Simulation summary

Ru$_{6}$Pt (R-3m, no. 166) by r2SCAN+SOC → E$_{form}$ 0.1 eV/atom
CaNi$_{2}$In$_{2}$ (010) (C2/m, no. 12), 8.0 Å film by DFT (PBEsol) → calculated band gap E$_{g}$ 0.0 eV